First-principles data

| Compound | Functional | Remark | Log10 of the binding constant at 25 °C |
|---|---|---|---|
| the aqueous equilibrium [TeCl5]⁻ + Cl⁻ ⇌ [TeCl6]²⁻ | ωB97M-V/SMD//B3LYP-D4 with 12 explicit outer waters plus a DLPNO-CCSD(T) correction found without them | the same calculation in ωB97M-V/SMD missed its lab check; the method's mean absolute error on like measurements is 2.3 log units | 1.0 |